PET-OMat-S (machine-learned potential) predicts that Ba3Sr5Mg in Imm2, No. 44 (under biaxial strain of +0.75% in the (010) plane) has a strain-induced change in total energy of 0.328 meV per atom and a ⟨σ_∥⟩ (tension positive) of 0.138 GPa.
MACE-MPA-0 (machine-learned potential) predicts that WFe3Ni4 in I4/mmm, No. 139 has a minimum optical phonon frequency ω_min at the Γ point (imaginary modes negative) of 122.8 cm-1.
HSE06 gives Cd2HgS2Te in Cm, No. 8 a V/N of 28.6 Å³/atom.
rSCAN gives SnBr2 in Pnma, No. 62 (+1.5% [001] uniaxial strain) a conduction-band effective mass of 0.62 m₀.